r2SCAN+rVV10 gives an O atom (bonded to C, and to Hf of the surface) of intact adsorbed dicobalt hexacarbonyl tert-butylacetylene on fluorinated monoclinic HfO2(-111), with 18.3 F per nm² (coverage 0.76 per nm²) (remark: the surface is metastable, as it has a lower form; a bond of the surface opens) a bond length O-C of 1.17 Å, a bond length O-Hf (to the surface) of 2.42 Å and a height above the adsorbate-free surface's top heavy atom of 0.1 Å.
r2SCAN+rVV10 gives an O atom (in C5HCuF6O2; bonded to C and Cu; one of 2 alike) of the adsorbed product of the step Si-H* + Cu(hfac)2 → Si-Cu(hfac)* + Hhfac on Si(100)-(2×1):H with H–Si–Si–H dimers (adsorption density 0.85 nm⁻²) (remark: the product may have lower forms) a bond length O-C of 1.26 Å, a bond length O-Cu of 1.97 Å and a height above the adsorbate-free surface's top heavy atom of 2.6 Å.
r2SCAN+rVV10 gives an O atom (in a molecule with no bond to the surface; bonded to C; accepting an H bond from O) of intact adsorbed hexafluoroacetylacetone (enol) on non-crystalline Si3N4 functionalized with NH2 at 4.3 groups/nm² and NH at 4.3 groups/nm² (adsorption density 0.86 nm⁻²) (remark: one small patch, and a learned potential made the glass; the surface is metastable, as it has a lower form; at best metastable, as a reacted form is lower) a bond length O-C of 1.24 Å, a hydrogen-bond length from H to its acceptor (accepted from O) of 1.63 Å and a height above the adsorbate-free surface's top heavy atom of 1.8 Å.
r2SCAN+rVV10 predicts that an O atom (in CO; bonded to C) of the adsorbed product of the step Ru(dmbd)(CO)3 → Ru(dmbd)(CO)2* + CO* (dmbd = 2,3-dimethylbutadiene) on Pt(111) surface with a 1/4 ML (2×2) oxygen overlayer in fcc hollow sites (adsorption density 0.94 nm⁻²) (remark: the program warned about the relaxation's electronic state; the product may have lower forms) has a bond length O-C of 1.14 Å and a height above the adsorbate-free surface's top heavy atom of 1.9 Å.
r2SCAN+rVV10 gives an O atom (in C4H10AlO4; bonded to C and O; accepting an H bond from O) of the adsorbed product of the step O-AlMe(OiPr)* + O3 → O-Al(OiPr)(OOOMe)* (earlier: AlMe2(OiPr) monomer binds at O-H and loses Me as CH4) on hydroxylated α-Al2O3(0001) slab carrying 15.3 bridging OH groups per square nanometer of surface (adsorption density 0.73 nm⁻²) (remark: the product may have lower forms) a bond length O-C of 1.42 Å, a bond length O-O of 1.47 Å, a hydrogen-bond length from H to its acceptor (accepted from O) of 2.00 Å and a height above the adsorbate-free surface's top heavy atom of 2.5 Å.